With DFT (PBE), we obtain for rhombohedral Sn2CuAuNi4 in R-3m, no. 166 (+1.5% biaxial strain in the (0001) plane) a density of states within about 0.2 eV of the Fermi level of 0.590 states/eV per atom, an energy relative to the unstrained cell of 5.018 meV/atom and a mean in-plane stress, positive in tension of 3.552 GPa.
With HSE06@PBE, we obtain for cubic AlF3 in Pm-3m, no. 221 (started as Pm-3m) a calculated smallest direct gap of 10.53 eV. Experiment gives AlF3 (R-3c) a band gap of 11.0 eV (approximate value).
With PET-OMat-S (machine-learned potential), we obtain for CuNi4AlSe8 in F-43m a lowest optical phonon at the zone centre (negative if imaginary) of 89.53 cm⁻¹.
Calculations on ScPt3B in Pm-3m (on the lattice of ScRh3B) with SCAN (remark: doubtful: the average over energy may be far from the value at the Fermi level itself, and can even change the other way) yield a density of states within about 0.2 eV of the Fermi level of 0.543 states/eV per atom.
Calculations on orthorhombic SbVTe4 in Pmn21, no. 31 (-3% biaxial strain in the (001) plane) with PBE+D3(BJ) yield a volume of 25.8 Å³/atom.
Calculations on tetragonal Cu3Fe3Sb2 in P-4m2, no. 115 with BLYP (remark: doubtful: it includes the strain energy of another functional's geometry) yield an energy of formation of 0.35 eV/atom.
Calculations on trigonal LiAuBrI in P3m1, no. 156 with DFT-LDA yield a mean electron mass of 0.16 m_e.
Calculations on rhombohedral GaInO3 in R-3, no. 148 (+1% biaxial strain in the (0001) plane) with DFT (PBE) (remark: without LO-TO splitting) yield a top optical phonon of 598 cm-1.
Calculations on Mn2STe in R-3m with DFT (PBEsol) (remark: not the ground state) yield a density of states within about 0.2 eV of the Fermi level of 0.609 states/eV per atom, a mean Fermi velocity of 4.066 10⁵ m/s, a spin polarisation near the Fermi level of -21.07 % and a largest spin moment on one atom of 3.795 μB.
Calculations on trigonal AlGaIn4P6 in P3m1, no. 156 with DFT (PBE) yield a calculated band gap of 0.74 eV.
Calculations on tetragonal InCr2LiF8 in I422, no. 97 (spins ferromagnetic) with DFT (PBE) yield a calculated band gap of 0.45 eV.
Calculations on hexagonal Na3Cl2Br in P-6m2, no. 187 with PW91 yield a lowest optical phonon at the zone centre (negative if imaginary) of 18.96 cm⁻¹.